formula & symmetry & case & theory & remark & result \\
\hline
AuSn$_5$P$_4$(1 0 0) surface & I4/mmm, #139 & 3.9 Å thick film & HSE06 & - & work function 4.73 eV \\
La$_6$PS$_5$(0 1 0) surface & C2/m, #12 & 12.4 Å thick film & PBEsol & doubtful & density of states within about 0.2 eV of the Fermi level 0.401 states/eV per atom \\
Rb$_2$O(11-20) surface & R-3m, #166 & 8.3 Å thick film & HSE06 & - & electron affinity 1.16 eV \\
NbMo$_2$N$_3$ & P6$_3$22, #182 & - & PBEsol & doubtful & energy of mixing from MoN and NbN in the P63/mmc structure -10.09 meV/atom \\
TiMoCo$_6$ & Pmm2, #25 & $\mathrm{Co_{Ti}}^{0}$, pure-element reservoirs, 32-atom supercell & MACE-MPA-0 (machine-learned potential) & - & formation energy 1.30 eV \\
SrZrO3 & Pnma & Ge substituting for O (site 1 of 2), 1 in 24 & r2SCAN & - & net spin moment of the cell 2 μB; largest spin moment on one atom 0.717 μB \\
Ca$_4$Ag$_2$ZnGa(11-20) surface & R-3m, #166 & 5.1 Å thick film & HSE06 & doubtful: it includes the strain energy of another functional's geometry & surface energy 0.63 J/m2 \\
AgMnSe$_2$ & P-3m1, #164 & $\mathrm{Mn_{Ag}}^{0}$, cell size N$_{atoms}$ = 36 & LDA & - & density of states within about 0.4 eV of the Fermi level 0.409 states/eV per atom; spin polarisation near the Fermi level 75.39 %; net spin moment of the cell 42 μB; largest spin moment on one atom 4.656 μB \\
RbInMo2O8 & P-3m1 & - & r2SCAN+rVV10 & - & calculated widest gap near the Fermi level 4.634 eV; calculated gap between filled and empty levels 4.634 eV \\
Sc$_4$Ir$_7$Ge$_6$ & Im-3m, #229 & $\mathrm{Ga_{Ge}}$, 1 of 12 replaced & HSE06 & - & substitution energy 0.24 eV \\
CoPt4Cu5 & P-1 & - & EAM (force field) & - & volume 12.4 Å³/atom \\
In$_7$P$_3$As$_4$ & Imm2, #44 & $\mathrm{H_{i}}^{0}$, pure-element reservoirs, 28-atom supercell & r2SCAN & doubtful & formation energy 1.65 eV \\
BiFeAl2O6 & R3 & - & r2SCAN & not the ground state; doubtful & calculated widest gap near the Fermi level 1.405 eV; calculated gap between filled and empty levels 1.405 eV \\
Ti$_2$Mo$_3$Si$_3$(1 0 0) surface & Ibam, #72 & 9.6 Å thick film & LDA & - & work function 4.10 eV \\
Hg$_2$Zn$_2$SeTe$_3$ & P-4m2, #115 & vanadium on the zinc site, 1 of 8 replaced & HSE06 & - & calculated widest gap near the Fermi level 0.393 eV; calculated gap between filled and empty levels 0.393 eV; net spin moment of the cell 3 μB; largest spin moment on one atom 2.607 μB \\
MnPt$_5$Ni$_6$ & Cmmm, #65 & - & PBEsol & - & formation energy -0.11 eV/atom \\